We ran r2SCAN on tetragonal Hf3Cu4 in I4/mmm and found that its per-atom electron population of the occupied Hf(5d) states is 3.2, its centre of gravity of the occupied Hf 5d states with respect to the Fermi energy is -2.13 eV, its per-atom electron population of the occupied Cu(3d) states is 9.7 and its centre of gravity of the occupied Cu 3d states with respect to the Fermi energy is -3.54 eV.

We ran r2SCAN+U on orthorhombic KBa2UO5 in Immm and found that its per-atom electron population of the occupied U(5f) states is 2.6, its band center ε_5f − E_VBM of occupied U states is -1.52 eV, its per-atom electron population of the occupied O(2p) states is 4.9 and its band center ε_2p − E_VBM of occupied O states is -2.66 eV.

When orthorhombic Sr2ScGeSe5 in Cmc2_1 is calculated with r2SCAN+rVV10, the per-atom electron population of the occupied Sc(3d) states is 1.6, the per-atom electron population of the occupied Ge(4s) states is 1.5, the centre of gravity of the occupied Ge 4s states with respect to the Fermi energy is -9.29 eV, the per-atom electron population of the occupied Ge(4p) states is 2.2, the per-atom electron population of the occupied Se(4p) states is 4.9 and the centre of gravity of the occupied Se 4p states with respect to the Fermi energy is -3.57 eV.

When monoclinic C12H13CdNO6S2 in P2_1 is calculated with r2SCAN+rVV10, the per-atom electron population of the occupied C(2p) states is 2.7, the band center ε_2p − E_VBM of occupied C states is -4.71 eV, the per-atom electron population of the occupied O(2p) states is 4.8, the band center ε_2p − E_VBM of occupied O states is -3.48 eV, the per-atom electron population of the occupied S(3p) states is 2.7 and the band center ε_3p − E_VBM of occupied S states is -3.76 eV.

When tetragonal ScPt4ZnGa2 in P4/mmm is calculated with r2SCAN, the per-atom electron population of the occupied Sc(3d) states is 1.9, the centre of gravity of the occupied Sc 3d states with respect to the Fermi energy is -3.35 eV, the per-atom electron population of the occupied Pt(5d) states is 9.1, the centre of gravity of the occupied Pt 5d states with respect to the Fermi energy is -3.80 eV, the per-atom electron population of the occupied Zn(3d) states is 10 and the centre of gravity of the occupied Zn 3d states with respect to the Fermi energy is -7.72 eV.

When LiAgZrSe3 in P21/m is calculated with r2SCAN, the per-atom electron population of the occupied Ag(4d) states is 9.8, the band center ε_4d − E_VBM of occupied Ag states is -4.09 eV, the per-atom electron population of the occupied Zr(4d) states is 2.7, the per-atom electron population of the occupied Se(4p) states is 4.7 and the band center ε_4p − E_VBM of occupied Se states is -2.45 eV.

We ran r2SCAN on La3Ni2Si3 in Cmcm and found that its per-atom electron population of the occupied Si(3p) states is 3.0 and its centre of gravity of the occupied Si 3p states with respect to the Fermi energy is -2.29 eV.

When CaRhGaGe2 in I-4m2 is calculated with r2SCAN, the per-atom electron population of the occupied Rh(4d) states is 8.5, the centre of gravity of the occupied Rh 4d states with respect to the Fermi energy is -2.46 eV, the per-atom electron population of the occupied Ga(4s) states is 1.0, the centre of gravity of the occupied Ga 4s states with respect to the Fermi energy is -7.86 eV, the per-atom electron population of the occupied Ga(4p) states is 2.2 and the centre of gravity of the occupied Ga 4p states with respect to the Fermi energy is -4.61 eV.

When tetragonal Ca2AgZn4Al3 in P-4m2 is calculated with r2SCAN, the per-atom electron population of the occupied Ag(4d) states is 9.8, the centre of gravity of the occupied Ag 4d states with respect to the Fermi energy is -5.12 eV, the per-atom electron population of the occupied Zn(3d) states is 10, the centre of gravity of the occupied Zn 3d states with respect to the Fermi energy is -7.52 eV, the per-atom electron population of the occupied Al(3p) states is 3.3 and the centre of gravity of the occupied Al 3p states with respect to the Fermi energy is -2.43 eV.

We ran r2SCAN on monoclinic GdTa4O12 in Pm and found that its per-atom electron population of the occupied O(2p) states is 4.9 and its band center ε_2p − E_VBM of occupied O states is -2.45 eV.

When La3Co3Au in P21/m is calculated with r2SCAN, the per-atom electron population of the occupied La(5d) states is 2.3, the centre of gravity of the occupied La 5d states with respect to the Fermi energy is -1.71 eV, the per-atom electron population of the occupied La(4f) states is 0.2, the centre of gravity of the occupied La 4f states with respect to the Fermi energy is -1.60 eV, the per-atom electron population of the occupied Co(3d) states is 7.8 and the centre of gravity of the occupied Co 3d states with respect to the Fermi energy is -2.40 eV.

We ran r2SCAN on tetragonal Y2Ru5AlSi2 in P4/mbm and found that its per-atom electron population of the occupied Si(3p) states is 2.6 and its centre of gravity of the occupied Si 3p states with respect to the Fermi energy is -3.93 eV.